Computed values

Pt5SnSb (space group P4/mmm) | HSE06 hybrid DFT | density of states within about 0.2 eV of the Fermi energy: 0.313 states/eV per atom
ordered As2Se1.5Te1.5 (space group Cm, no. 8) | GW (G0W0 from r²SCAN) | computed E_gap: 0.7 eV; vs expt.: As2Se1.5Te1.5 (alloy, amorphous): optical gap 0.94 eV (optical absorption edge)
SnSrBa (space group F-43m, no. 216) | vdW-DF2 | volume per atom: 49 A^3/atom
AlInZnSe4 (space group I-4, no. 82) | r²SCAN+rVV10 | direction-averaged hole mass mh (harmonic mean): 0.370 m_e
Ga2Ir2YMg (space group P-3m1, no. 164) | PET-OMat-S (machine-learned potential) | lowest zone-center optical phonon frequency (negative if imaginary): 45.56 1/cm
pyrochlore Lu2Ti2O7 (space group Fd-3m), at 3 GPa | r2SCAN meta-GGA | volume per atom: 11 A^3/atom
GaLiC (space group F-43m, no. 216) | LC-ωPBE | computed E_gap: 6.1 eV
MoTaS3Te (space group P3m1, no. 156) | r²SCAN+D3(BJ) (remark: doubtful: two programs disagree under rVV10) | density of states within about 0.2 eV of the Fermi energy: 0.256 states/eV per atom
wurtzite CdS (space group P63mc), +1.5% uniaxial strain along [1-100] | r2SCAN meta-GGA | strain averaged over the two transverse directions: -0.552 %
Pd3Ca2As (space group R-3m, no. 166) | GGA-PBEsol | volume per atom: 18 A^3/atom
EuSi2 (space group I4/mmm) | HSE06 hybrid DFT | density of states within about 0.2 eV of the Fermi energy: 0.402 states/eV per atom | spin polarization near the Fermi level: 17.47 % | max. atomic spin moment ms: 6.864 μB
Sc2CuLiS4 (space group I-42m, no. 121) | DFT-LDA | static εr: 10
CdRbSbCl6 (space group P312, no. 149) | optB88-vdW (remark: doubtful: it includes the strain energy of another functional's geometry) | formation energy from the elements: -1.4 eV/atom
ordered In0.5Ga0.5Se0.5Te0.5 (space group P3m1, no. 156), biaxial ε∥ = -1.5%, (0001) plane | DFT-LDA | computed direct band gap: 0.198 eV
hexagonal cadmium selenide | GW (G0W0 from PBE) | computed direct band gap: 1.309 eV; vs expt.: band gap 1.7 eV (300 K)
CdSbAs (space group P3m1, no. 156) | r2SCAN meta-GGA | mass per unit volume: 6.852 g/cm³ | ⟨dNN⟩: 2.836 angstrom | a-axis lattice constant: 3.987 angstrom | c lattice constant: 5.440 angstrom | mean Cd-site bond distance (CN = 6): 3.001 angstrom
AlPd2Y (space group P63/mmc, no. 194), shear strain of +1.12% between the [11-20] and [1-100] directions | WC | density of states within about 0.2 eV of the Fermi energy: 0.569 states/eV per atom
GaSc4As5 (space group Imm2, no. 44) | r2SCAN meta-GGA | electron band mass: 1.68 m_e
IrRhSrGe2 (space group I-4m2, no. 119) | GGA-PBEsol | formation energy from the elements: -0.7 eV/atom
AlRu2Si (space group Fm-3m, no. 225), -0.5% [110] uniaxial strain | r2SCAN meta-GGA (remark: without LO-TO splitting) | maximum zone-center phonon frequency (no LO-TO splitting): 360 1/cm
Al2Fe3Ge (space group P-3m1, no. 164) | PET-OMat-S (machine-learned potential) | isotropic shear modulus μ (Hill approximation): 90.37 GPa | aggregate Young's modulus Y (VRH): 230.9 GPa | single-crystal elastic constant C11: 312.3 GPa | single-crystal elastic constant C12: 114.0 GPa | single-crystal elastic constant C13: 92.95 GPa | single-crystal elastic constant C33: 332.7 GPa
InAuBaGe2 (space group I4mm, no. 107) | GGA-PBEsol | incompressibility: 66 GPa
AlS (space group Pnnm) | GGA-PBEsol | static εr: 9
SrSn2Te3 (space group P-3m1) | r2SCAN meta-GGA (remark: without LO-TO splitting) | maximum zone-center phonon frequency (no LO-TO splitting): 142 1/cm
PtCs2S2 (space group Immm, no. 71) | HSE06 hybrid DFT | lowest zone-center optical phonon frequency (negative if imaginary): 43.54 1/cm
MoScN3 (space group Ama2, no. 40) | GGA-PBEsol (remark: doubtful) | static εr: 34
CsSiO6I (space group P312, no. 149) | PBEsol+D3 | formation energy from the elements: -1.5 eV/atom
ordered SrSe0.75S0.25 (space group Pm-3m, no. 221) | WC | volume per atom: 29 A^3/atom
Ga5Co2La (space group Immm, no. 71) | SevenNet-l3i5 (machine-learned potential) | isotropic shear modulus μ (Hill approximation): 25.39 GPa | aggregate Young's modulus Y (VRH): 70.10 GPa | Poisson's ratio (Hill): 0.380 | longitudinal sound speed in the polycrystalline material: 4.228 km/s | vt (polycrystal): 1.857 km/s | Debye temperature ΘD from the average sound velocity: 242.4 K
ZnTaNb6 (space group I4/mmm, no. 139) | HSE06 hybrid DFT | lowest zone-center optical phonon frequency (negative if imaginary): 70.66 1/cm
Pd2WNb (space group Pmmm, no. 47) | AM05 | density of states within about 0.2 eV of the Fermi energy: 0.706 states/eV per atom
InGaBAlP4 (space group Pm, no. 6) | GGA-PBEsol | formation energy from the elements: -0.2 eV/atom